crystal & case & method & remark & ΔE_ads (negative means binding) [eV] \\
\hline
hexafluorobutadiene adsorbed on bare α-quartz SiO2(0001), closed by siloxane bridges & adsorbed as the whole molecule, 0.70 per square nanometre & ωB97M-V//r²SCAN+rVV10 & not checked against measurements & -0.43 \\